Calculated properties

According to LAK on r²SCAN geometries, a Ga atom (bonded to 4 O; 3.27 Å from the defect) at interstitial H (charge +1; as a hydroxyl; nearest metals Zn at 2.3 Å, Ga at 2.4 Å, Zn at 2.5 Å, Ga at 2.6 Å and Zn at 3.1 Å) in amorphous mixed oxide of indium, gallium and zinc in the atomic proportions 1:1:4 (remark: such values missed their lab check; a learned potential made the glass; includes a lasting rearrangement of the glass) has a ⁷¹Ga NMR quadrupolar coupling parameter C_Q of -29.0 MHz.
At the HSE06-D3(BJ) on r²SCAN+rVV10 geometries level, a bilayer of GaSe-type Ga2SSe (Se-Ga-Ga-S from the bottom) on ZrS2 in AbC BccB stacking (stacking notation starts at the bottom, capitals mark anions, common in-plane lattice imposed on the layers) (remark: not checked against measurements) shows an electrostatic potential of the top vacuum region relative to the bottom one of -192.8 mV.